Computed values

## Sn$_5$Au$_2$Eu$_2$ (space group P2$_1$/m)
DFT-r2SCAN results
average Bader charge of Eu: 1.33 e
average Bader charge of Au: -1.14 e
average Bader charge of Sn: -0.07 e

## Sc$_3$CSe$_2$ (space group C2/m)
DFT-r2SCAN results
elastic modulus c$_{11}$: 210 GPa
elastic modulus c$_{12}$: 52.2 GPa
elastic modulus c$_{13}$: 58.5 GPa
elastic modulus c$_{22}$: 212 GPa
elastic modulus c$_{23}$: 57.5 GPa
elastic modulus c$_{33}$: 198 GPa

## VNbTi (space group P4/nmm)
DFT-r2SCAN results
Ti 3d orbital occupancy per atom: 2.8
E$_F$-referenced center of mass of the occupied Ti 3d partial DOS: -1.38 eV
Nb 4d orbital occupancy per atom: 4.4
E$_F$-referenced center of mass of the occupied Nb 4d partial DOS: -1.66 eV
V 3d orbital occupancy per atom: 3.9
E$_F$-referenced center of mass of the occupied V 3d partial DOS: -1.40 eV

## C$_{10}$H$_{14}$O$_3$S$_2$ (space group P2$_1$)
r2SCAN+rVV10 results
effective mass of electrons: 5.90 m_0

## Hg$_2$AgPO$_4$ (space group Pbam)
DFT-r2SCAN results
energy separation between the two highest valence bands: 0.64 eV

## Nd$_2$LiHO$_3$ (space group Immm)
DFT-r2SCAN results
remark: 4f levels left out
pressure derivative of the band gap: 2.3 meV/GPa
calculated hydrostatic deformation potential of the gap (dE_g/dlnV): -0.34 eV
calculated rate of change of the minimum vertical gap with the natural logarithm of volume: -1.55 eV
bulk modulus: 146 GPa

## In$_4$Pd$_2$YSr (space group Amm2)
DFT-r2SCAN results
elastic modulus c$_{11}$: 96.8 GPa
elastic modulus c$_{12}$: 71.3 GPa
elastic modulus c$_{13}$: 49.5 GPa
elastic modulus c$_{22}$: 119 GPa
elastic modulus c$_{23}$: 53.1 GPa
elastic modulus c$_{33}$: 96.4 GPa

## BaLaMnS4 (space group Cmcm)
DFT-r2SCAN results
spontaneous magnetization: 0.28 T
spin polarization at the Fermi level: 100 %

## C$_5$H$_3$BrO$_2$ (space group P2$_1$/c)
r2SCAN+rVV10 results
conduction-band effective mass along a: 1.8 m_0
b-axis electron effective mass: 2.6 m_0

## Cu$_2$BiTe$_2$ (space group P6$_3$/mmc)
r2SCAN+rVV10 results
nearest-neighbour bond length d(Cu–Te): 2.62 Å
nearest-neighbour bond length d(Bi–Cu): 2.83 Å

## Sn$_4$InMg$_5$ (space group P4/mmm)
DFT-r2SCAN results
bare conduction-electron plasma energy E$_p$: 9.86 eV
minimum Drude plasma frequency over polarization directions: 9.25 eV
lowest bulk plasmon energy: 12.66 eV
LSPR quality factor −ε′/ε″ (λ = 633 nm): 5.6
solar absorptivity of the opaque material: 13 %
T$_{vis}$ of a 10 nm film: 35 %

## V4Ga2CN (space group P-3m1)
DFT-r2SCAN results
Fermi-level DOS projected onto V 3d orbitals (per eV per V atom): 1.01
Fermi-level DOS projected onto Ga 4s orbitals (per eV per Ga atom): 0.009
Fermi-level DOS projected onto Ga 4p orbitals (per eV per Ga atom): 0.098
Fermi-level DOS projected onto C 2p orbitals (per eV per C atom): 0.037
Fermi-level DOS projected onto N 2p orbitals (per eV per N atom): 0.063